Formula & System & Theory & Remark & Bader charge on the reacting Ti atom in the transition state [e] & Bader charge on the reacting Mo atom in the transition state [e] & Bader charge on the reacting F atom in the transition state [e] \\
\hline
bare TiN(100) & reaction MoF6 → MoF5* + F* at a full inhibitor layer of 3-hexyne (bound by hexyne → C6H9* + ½ H2; 2.8 per nm²), less one molecule per cell,, 1.78 nm² cell & r2SCAN+rVV10 & an unconfirmed saddle; its electronic state is in doubt & 1.92 & 2.17 & -0.73 \\